| Crystal | Symmetry | System | Theory | Density of states within about 0.4 eV of the Fermi level [states/eV per atom] |
|---|---|---|---|---|
| rock-salt HfN | Fm-3m | Ga substituting for Hf, 1 in 16 | r2SCAN-L | 0.304 |